Computed values

| crystal | symmetry | case | theory | remark | WF [eV] |
|---|---|---|---|---|---|
| Zr6RuIn | R-3 | (10-10) surface, 9.3 Å film | GGA-PBEsol | - | 3.6 |
| MnFe2PdNi2 | - | (110)-oriented film, about 7 Å thick (on the ordered crystal's own axes), with Pt for the outermost Mn | LDA | - | 4.9 |
| SrAuGa2Sn | Imm2 | (100) surface, 8.7 Å film | LDA | - | 3.8 |
| WTe2 | - | Sb_Te in a sheet, 1 in 24 | HLE17 | doubtful | 6.0 |